Ru2Al3 [I4/mmm], free-standing 1.09 nm diameter [110] nanowire, 30 atoms per repeat, as Al18Ru12, 300 K, current along the wire / r2SCAN (remark: not checked against measurements; magnetic here, unlike the bulk, perhaps spuriously; functionals differ widely on its moments; its moments gain little, and may vanish with more k-points) / conductance in the ballistic limit: 5.04 G₀ / ballistic conductance per unit cross-sectional area: 0.419 ×10¹⁵ S/m² / ballistic conductance per area normalized to the bulk value: 0.816 / conductivity relative to bulk at the same constant relaxation time: 0.429 / majority-spin fraction of the ballistic conductance: 54 %
C1 Ta1 [Fm-3m], isolated [110] nanowire with a diameter of 1.27 nm, made, 36 atoms per repeat, as Ta18C18, 300 K, current along the wire / PBEsol + non-self-consistent spin-orbit coupling on rescaled r²SCAN geometries (remark: not checked against measurements; functionals differ widely on its moments; its moments gain little, and may vanish with more k-points) / ballistic conductance G with a rigid -0.2 eV shift of the Fermi level: 7.57 G₀ / ballistic conductance G with a rigid -0.1 eV shift of the Fermi level: 7.62 G₀ / ballistic conductance G with a rigid +0.1 eV shift of the Fermi level: 6.10 G₀ / ballistic conductance G with a rigid +0.2 eV shift of the Fermi level: 6.23 G₀